hexagonal ZrTiVN (P-6m2, #187), -2% biaxial strain in the (0001) plane | vdW-DF2 | volume 14.8 Å³ per atom